DFT results

reaction TeO(g) → Te(g) + O(g) by CCSD(T)//ωB97X-D3(BJ) (remark: not checked against measurements) => D_0 3.68 eV
the gas-phase dissociation Ti(NCO)(OMe)3 → Ti(NCO)(OMe)2 + OCH3 by B2GP-PLYP-D3(BJ)//ωB97X-D3(BJ) (remark: not checked against measurements) => D_0 4.19 eV
the gas-phase dissociation GeH2(GeH3) → GeH2 + GeH3 by CCSD(T)//ωB97X-D3(BJ) (remark: not checked against measurements) => D_0 1.91 eV
gas-phase dissociation SiMe2(NiPr2) → SiMe2 + NiPr2 by ωB97M-V//ωB97X-D3(BJ) (remark: not checked against measurements) => D_0 2.66 eV
CI₂ + F channel of gas-phase CFI₂ dissociation by ωB97M-V//ωB97X-D3(BJ) (remark: not checked against measurements) => D_0 4.38 eV
the gas-phase dissociation TiCp2Cl2 → TiCp2Cl + Cl by PBE0-D3(BJ)//ωB97X-D3(BJ) (remark: not checked against measurements) => D_0 3.08 eV
RuI + O channel of gas-phase RuOI dissociation by B2GP-PLYP-D3(BJ)//ωB97X-D3(BJ) (remark: not checked against measurements; a ground state's spin is unsure) => D_0 4.91 eV
gas-phase dissociation CF3C≡CH → CF3 + C2H, parent molecule: 3,3,3-trifluoropropyne by CCSD(T)//ωB97X-D3(BJ) (remark: not checked against measurements) => D_0 5.35 eV